Calculated properties

Formula & Symmetry & Functional & Cell volume per atom [Å³ per atom] \\
\hline
NiSc2N2 & I4/mmm, no. 139 & r2SCAN & 11.7 \\